Computed values

We ran PBE on rhombohedral CrNi₃ intermetallic (space group No. 166) (-3.6% biaxial strain parallel to (0001)) and found that its cell length a is 2.400 angstrom, its c is 25.15 angstrom, its theoretical density is 9.056 g/cc, its average nearest-neighbour interatomic distance is 2.400 angstrom, its min. Ni–1NN distance is 2.400 angstrom and its longest Ni bond length in the first coordination shell is 2.519 angstrom.
When tetragonal BCCoSc (space group No. 99) is calculated with MACE-MPA-0 (machine-learned potential), the GH is 54.78 GPa, the modulus of elasticity (Hill average) is 148.6 GPa, the C11 is 277.6 GPa, the C12 is 121.5 GPa, the C13 is 102.5 GPa and the C33 is 350.1 GPa.
We ran LDA on cubic SrTiO3 (space group Pm-3m) (+0.75% biaxial strain in the (001) plane) (remark: doubtful) and found that its directional harmonic mean hole mass ⟨1/mh*⟩⁻¹ is 1.093 m0.
When cubic RhAl₃ intermetallic (space group No. 221) is calculated with r2SCAN, the mean density of states in a window of roughly ±0.2 eV centred on EF is 0.283 states/eV per atom.